Calculated properties

amorphous In$_{2}$O$_{3}$ (a-In$_{2}$O$_{3}$), In atom (with a share of the trapped electrons; neighbours O at 2.07, 2.19 and 2.27 Å; nearest metal In at 3.05 Å; 4.07 Å from the defect) at interstitial H (charge -1; as a hydroxyl; nearest metals In at 2.6 Å, In at 2.7 Å, In at 2.8 Å, In at 2.8 Å and In at 2.9 Å) by LAK on r2SCAN geometries (remark: such values missed their lab check, which had only other elements; a learned potential made the glass; metals trap two of the electrons, and in HSE06 such forms are almost never as stable as charge +1; includes a lasting rearrangement of the glass) -> quadrupole coupling constant C_Q of ¹¹⁵In -343 MHz, η (EFG) 0.52
amorphous In-Ga oxide (In:Ga = 1:2), O atom (bonded to 1 In and 2 Ga; 2.88 Å from the defect) at interstitial H (charge -1; as H on metal; nearest metals Ga at 1.7 Å, In at 2.1 Å, Ga at 2.5 Å, Ga at 3.1 Å and Ga at 3.4 Å) by r2SCAN meta-GGA (remark: such values missed their lab check; a learned potential made the glass; usually not the lowest form at this charge) -> ¹⁷O quadrupole coupling C_Q (eQV_zz/h) 5.44 MHz, η (EFG) 0.31
amorphous Si$_{40}$O$_{70}$ cell representing SiOₓ at x = 1.75, reaction Si-O + HCl → Si-Cl + H-O of one molecule with one Si-O bond, single typical site: bond length 1.63 Å, Si under attack with 4 O neighbors, departing O with 2 Si neighbors and a bond angle of 137° by PBE0-D3(BJ) on r2SCAN+rVV10 geometries (remark: barely checked against measurements; the glass is a bond-switching model; probably about 0.2 eV too low, to judge by coupled cluster on molecules) -> E$_{TS}$ (vs. free gas + empty glass) 1.51 eV, activation energy relative to the molecule's lowest-energy state next to the bond 1.74 eV
ZnTe (F-43m) with Na on 6.25% of the Zn sites (1.1×10²¹ cm⁻³), periodic array of neutral dopants, at the undoped r2SCAN+rVV10 lattice, no spin-orbit coupling by r2SCAN meta-GGA (remark: not checked against measurements) -> dopant scattering strength for holes 0.23 eV from the band edge at scattering vector 0.73 Å⁻¹, as rms matrix element times cell volume 65 eV Å³
pristine Cu$_{2}$O (111) facet, surface O atom (bonded to H and 3 Cu; donating an H bond to O; 0.4 Å below the adsorbate-free surface's top heavy atom) beside reacted 2,2,6,6-tetramethyl-3,5-heptanedione (enol) (split into C11H19O2 (on Cu) and H (on O)), θ = 0.81 nm⁻² by HSE06 ΔSCF on r2SCAN+rVV10 geometries (remark: its lab check passed, but had no case like this; another termination may be more stable; the surface is metastable, as it has a lower form; includes a rearrangement of the slab; other products may be lower) -> E$_{B}$(O 1s) (adsorbate-free surface E$_{vac}$ = 0, calibrated to one experimental line) 537.61 eV, ΔE$_{B}$(O 1s) relative to the substrate line 1.94 eV
reaction Ru(acac)2(CO)2* + H* → Ru(acac)(CO)2* + Hacac* on Ru(10-11), Hacac: acetylacetone (enol), acac: acetylacetonate by rev-vdW-DF2 (remark: this method missed its lab check; the path may rise further; the barrier may be far too high, as the path may not begin at the reactant's lowest pose; only an estimate, as no saddle converged) -> E$_{act}$ vs. separately adsorbed reactants 1.71 eV
chlorinated m-HfO$_{2}$($\bar{1}$11), Cl areal density 9.2 × 10¹⁴ cm⁻², ligand transfer Cl* + Al(CH3)3 → CH3* + AlCl(CH3)2, which hands CH3 to a top Hf atom (originally bonded to 4 O and 3 Cl), 1.31 nm² surface cell by ωB97M-V//r2SCAN+rVV10 (remark: r2SCAN+rVV10 missed its lab check on barriers; a far lower form of the product probably exists; a lower path may exist; includes the strain of a crowded layer) -> E$_{a}$,rev (from the adsorbed products) 0.92 eV
pristine wurtzite ZnO(10$\bar{1}$0), surface O atom (bonded to Zn, and to W of the adsorbate; 2.0 Å above the adsorbate-free surface's top heavy atom) beside the adsorbed product of the step WF5* → WF4* + F* (earlier: WF6 dissociates at its bond to F), θ = 0.75 nm⁻² by r2SCAN ΔSCF on r2SCAN+rVV10 geometries (remark: its lab check passed, but had no case like this; the product may have lower forms) -> initial-state part of BE(O 1s) − BE(substrate O 1s) 1.14 eV